DD-RSH-CAM run on 2H-MoSe2 [P63/mmc], Er on Mo's site (remark: the carriers may be the host's own; this method missed its lab check; 4f levels left out) finished: (0/-) CTL above the VBM = 0.30 eV, (0/-) CTL below the CBM = 1.09 eV, (-/2-) CTL above the VBM = 0.75 eV, (-/2-) CTL below the CBM = 0.63 eV
DD-RSH-CAM run on zinc-blende ZnSe [F-43m], Te on Se's site finished: stable dopant charge state q (the only one) = 0.00 e